{"formula": "clean monoclinic HfO₂(001) slab", "case": "O atom (bonded to C and Al, and to Hf of the surface) of intact adsorbed AlMe2(OiPr), adsorption density 0.95 nm⁻²", "xc": "HSE06 ΔSCF on r2SCAN+rVV10 geometries", "remark": "not checked against measurements; the surface is metastable, as it has a lower form; at best metastable, as a reacted form is lower; a bond of the surface opens", "ΔE_B(O 1s) relative to gas-phase Al(CH3)2(OiPr) (O bonded to C and Al) [eV]": 0.80}